DFT results

Within HSE06, a Si-on-C antisite defect in 4H-carborundum (4H polytype, charge +1, spin 1/2, on the quasi-cubic site of C, about C1 symmetry, nucleus: Si with 4 C at 1.88 to 1.91 Å, 4.8 Å from the atom with the most spin) (remark: rough, as it's sensitive to the k-mesh; the isotropic part lacks core polarization) is found to have an A_iso(²⁹Si) of 10.2 MHz and an anisotropic ²⁹Si hyperfine constant b (A∥ = a + 2b) of -4.17 MHz.